First-principles data

Calculations on bis(ethylcyclopentadienyl)ruthenium adsorbed on a full inhibitor layer of imidazole (bound by imidazole → C3H3N2* + ½ H2; 3.9 per nm²), less one molecule per cell, on pristine TiN(100) (1.78 nm² supercell, gas pressure 10 Pa) with transition-state theory on rev-vdW-DF2//r2SCAN+rVV10 (remark: not checked against measurements; the inhibitors move aside, over an unknown barrier; with estimated vibrations) yield a log10 of the equilibrium fractional coverage by the intact molecule, ignoring reactions (250 °C) of -1.5.

With transition-state theory on rev-vdW-DF2//r2SCAN+rVV10, we obtain for the reaction MoOF3* + H2 → MoHF3(OH)* on amorphous HfO2 with 6.7 OH per nm², carrying the product of O-H* + MoOF4 → O-MoOF3* + HF (1.19 nm² cell, gas at 10 Pa) (remark: not checked against measurements; one patch of a glass that a learned potential made; the precursor's own reaction is doubtful; the product can fall back, so it assumes a further step that takes 1 s; with estimated vibrations) a log10 of the net rate per site in s⁻¹, ignoring competing reactions (150 °C) of -19.8, a log10 of the net rate per site in s⁻¹, ignoring competing reactions (250 °C) of -18.0, a log10 of the net rate per site in s⁻¹, ignoring competing reactions (350 °C) of -16.7 and a log10 of the net rate per site in s⁻¹, ignoring competing reactions (450 °C) of -15.8.

Calculations on tricarbonyl(trimethylenemethane)ruthenium adsorbed on a full inhibitor layer of 1-octanethiol (bound by OctSH → C8H17S* + ½ H2; 5.7 per nm²) on clean Ru(0001) surface (in-plane cell area 1.57 nm²) with r2SCAN+rVV10 (remark: not checked against measurements) yield a molecular adsorption energy (negative if bound) of -0.32 eV.

Calculations on bis(N,N'-diisopropylacetamidinato)manganese adsorbed on a full inhibitor layer of (dimethylamino)trimethylsilane (bound by SiMe3(NMe2) + H* → SiC3H9* + C2H7N; 2.8 per nm²) on amorphous SiO2 with 4.1 OH per nm² (1.45 nm² cell) with r2SCAN+rVV10 (remark: not checked against measurements; one patch of a glass that a learned potential made; the slab has a lower form) yield a molecular adsorption energy (negative if bound) of -0.86 eV.

With transition-state theory on optB88-vdW//r2SCAN+rVV10, we obtain for the reaction [C6H6N]* + Hf(MeCp)2Me(OMe) → Me* + [C6H6N]Hf(MeCp)2(OMe) (Hf(MeCp)2Me(OMe) = methoxo(methyl)bis(methylcyclopentadienyl)hafnium) at a full inhibitor layer of aniline (bound by aniline → C6H6N* + ½ H2; 5.4 per nm²), less one molecule per cell, on clean Cu(111) surface (1.48 nm² supercell, gas pressure 10 Pa) (remark: not checked against measurements; a surface atom is drawn up, over an unknown barrier; from a constrained structure, not a true saddle; the top may be a constrained point on the way into the layer; with estimated vibrations) a Arrhenius activation energy of the reaction from the adsorbed state (250 °C) of 1.93 eV, a log10 of the rate constant of the reaction from the adsorbed state in s⁻¹ (250 °C) of -7.0, a log10 of the reverse rate constant in s⁻¹ (250 °C) of 4.5 and a log10 of the reaction probability per collision (250 °C) of -18.8.

Calculations on HfCl4 adsorbed on a full inhibitor layer of aniline (bound by aniline → C6H6N* + ½ H2; 3.5 per nm²) on W(110), with half a layer of O in threefold hollows (2×1) (1.70 nm² cell) with r2SCAN+rVV10 (remark: not checked against measurements) yield a molecular adsorption energy (negative if bound) of -0.45 eV.